Computed values

Task: estimate the PBE0-D3(BJ)/SMD//B3LYP-D4 result for Si nitride Si-N bond cleavage by F⁻ (Si(NH2)F2-NHSiH3 cluster, water as solvent) (3 further explicit waters, etchant at 1 mol/L, associative path) (remark: this method missed its lab check).
Answer: ΔG(INT3, adduct) vs. separated reactants at 25 °C -13.9 kJ/mol, Gibbs free energy of TS4 (Si–F bond formation) relative to the separated reactants at 25 °C 26.5 kJ/mol, ΔG(INT4) vs. separated reactants (adduct, 25 °C) -9.5 kJ/mol, ΔG for forming the fifth intermediate, an adduct, from the separate reactants at 25 °C 10.9 kJ/mol, Gibbs energy of the sixth transition state relative to the separated reactants (H transfer, 25 °C) 17.2 kJ/mol and INT6 adduct free energy at 25 °C referenced to infinitely separated reactants 19.6 kJ/mol